Calculated properties

When the gas-phase reaction Ti(C5Me5)Cl3 → Ti(C5Me5)Cl2 + Cl is calculated with CCSD(T)//PBE0-D3(BJ), the bond dissociation enthalpy at 298 K is 375.1 kJ/mol.